Calculations on Sr3VBiO8 (space group R3m) with AM05 (remark: doubtful) yield a mh* (harmonic average over directions) of 2.956 mₑ.
With DFT-LDA, we obtain for manganese gallium sulfide (space group P-3m1) (remark: not the ground state) a magnetization M of 0.69 μB/atom.
With r2SCAN meta-GGA, we obtain for LuInOS (space group Cmme) a theoretical electronic band gap of 0.00 eV.
With r2SCAN+SOC, we obtain for HfRh2Zn (space group P4/mmm) a formation energy of -0.88 eV/atom.